an O vacancy near the interface of amorphous ZrO2 on amorphous Al2O3, 5.4 Å into the amorphous ZrO2 from interface 1, at a site bonded to 3 Zr by DFT-HSE06 (remark: one site in one model; a metastable level; this method missed its lab check) -> transition level above valence band of amorphous ZrO2 (+1/0) 4.01 eV, transition level below conduction band of amorphous ZrO2 (+1/0) 1.05 eV, transition level above valence band of amorphous Al2O3 (+1/0) 4.03 eV, transition level below conduction band of amorphous Al2O3 (+1/0) 1.40 eV